Simulation summary

Crystal  Symmetry  Case  measured  Method  Remark  Result
BaLa2O2  I4/mmm  +1% biaxial strain in the (110) plane  -  AM05  doubtful: it relaxed to a cell whose proportions differ from the given one's by over 8%  electronic DOS in a window of about ±0.2 eV centered on the Fermi energy 1.135 states/eV per atom; ΔE vs. the undeformed cell 0.651 meV atom⁻¹; mean in-plane normal stress in the tension-positive convention 0.554 GPa
Pt4In  Imma  -  -  HSE  doubtful  electronic DOS in a window of about ±0.2 eV centered on the Fermi energy 0.437 states/eV per atom
ZnCoLa  P-62m  -  -  HLE17  -  electronic DOS in a window of about ±0.2 eV centered on the Fermi energy 0.715 states/eV per atom
ZnCoRhTa  F-43m  -  -  MN12-SX  -  electronic DOS in a window of about ±0.2 eV centered on the Fermi energy 0.274 states/eV per atom; DOS spin polarization near EF 99.95 %; maximum local spin moment 1.532 Bohr magnetons
rock-salt HgO  Fm-3m  at 4 GPa  -  AM05  -  electronic DOS in a window of about ±0.2 eV centered on the Fermi energy 0.378 states/eV per atom; ⟨vF⟩ 3.362 10⁵ m/s
molysite (FeCl3)  R-3  -  ordered moment = 4.3 μB (for Fe, 4.2 K)  MS2  not the ground state  electronic DOS in a window of about ±0.2 eV centered on the Fermi energy 0.662 states/eV per atom; DOS spin polarization near EF -100 %; maximum local spin moment 0.885 Bohr magnetons
Pt3ZrSr2Sb4  P-4m2  -1.2% isotropic strain within the (001) plane  -  GGA-PBEsol  -  electronic DOS in a window of about ±0.2 eV centered on the Fermi energy 0.452 states/eV per atom; ΔE vs. the undeformed cell 2.155 meV atom⁻¹; mean in-plane normal stress in the tension-positive convention -1.219 GPa
SrBa3Au4  P3m1  on the lattice of SrCa3Au4  -  LAK  -  electronic DOS in a window of about ±0.2 eV centered on the Fermi energy 0.586 states/eV per atom